Simulation summary

| Crystal | Symmetry | Functional | Result |
|---|---|---|---|
| Pa4PuO10 | R-3m | DFT-r2SCAN | absolute value of the spin moment μS at the Pa site (SOC included) 0.24 μ_B; absolute value of the spin moment μS at the Pu site (SOC included) 4.25 μ_B; net spin magnetic moment including spin–orbit interaction 4.80 μB per formula unit |
| SrMgCdCl6 | P-31c | DFT-HSE06 | theoretical direct band gap 5.86 eV; theoretical E_gap with SO coupling 5.84 eV |
| trigonal KLiPdF6 | P312, #149 | DFT-r2SCAN | mean atomic volume 15.1 Å^3/atom |
| tetragonal Cr4Mn | I4/m, #87 | DFT-r2SCAN | volume dependence of the magnetic moment, ∂ln m/∂ln V 1.46; bulk modulus B 76.6 GPa |
| orthorhombic ScVCo2Sb2 | Pmn2_1, #31 | DFT-r2SCAN | elastic stiffness C11 242 GPa; elastic stiffness C12 98.9 GPa; elastic stiffness C13 74.6 GPa; elastic stiffness C22 234 GPa; elastic stiffness C23 76.7 GPa; elastic stiffness C33 264 GPa |
| hexagonal ZrNb2AlB8 | P6/mmm, #191 | DFT-r2SCAN | width of the photon-energy range with hyperbolic dispersion 0.00 eV; average imaginary part of the interband relative permittivity (800–2500 nm) 30 |
| tetragonal CsTlGeBr2Cl2 | I4mm, #107 | r2SCAN+rVV10 | germanium 4s band centre (filled states only, valence band top at zero) -6.74 eV; 4p-projected electron count per Ge site in the occupied bands 1.6; 4p-projected electron count per Br site in the occupied bands 5.5; bromine 4p band centre (filled states only, valence band top at zero) -2.51 eV; 3p-projected electron count per Cl site in the occupied bands 5.4; chlorine 3p band centre (filled states only, valence band top at zero) -3.69 eV |
| trigonal Zr4Sn2CN | P-3m1, #164 | DFT-r2SCAN | absorption cross section per particle volume (C_abs/V) for a small sphere immersed in water, 400 to 700 nm 15 μm²/μm³; absorption cross section per particle volume (C_abs/V) for a small sphere immersed in water, 700 to 1350 nm 6.7 μm²/μm³ |
| tetragonal Co2FeS4 | P4_122, #91 | DFT-r2SCAN | net magnetic moment μ 0.29 μ_B/atom |
| orthorhombic Sc5Sb2Te2 | Cmce, #64 | DFT-r2SCAN | mean atomic volume 23.8 Å^3/atom |
| AuCr2Te4 | Fd-3m | r2SCAN+rVV10 | nearest-neighbour Au–Te distance 2.68 Å; nearest-neighbour Cr–Te distance 2.72 Å |
| tetragonal Li3NpO4 | I4/mmm, #139 | r2SCAN+U | energy above hull (E_hull) 10 meV atom⁻¹; density ρ 6.42 g/cm^3 |